First-principles data

A surface Al atom (bonded to 5 O, and to Cl of the adsorbate; 1.6 Å below the adsorbate-free surface's top heavy atom) beside reacted SiMe3Cl (split into C3H9Si (on O) and Cl (on Al)) on hydroxylated α-Al2O3(1-102), with 4.1 terminal OH and 4.1 bridging OH per nm² (coverage 0.82 per nm²) was studied in r2SCAN ΔSCF on r2SCAN+rVV10 geometries (remark: its lab check passed, but had no case like this; other products may be lower), where its Al 2p3/2 BE shift from the substrate signal equals 0.24 eV, its Al 2p3/2 BE shift from the substrate line (initial-state part only) equals 0.19 eV and its screening component of the substrate-referenced aluminum 2p3/2 binding-energy shift equals 0.05 eV.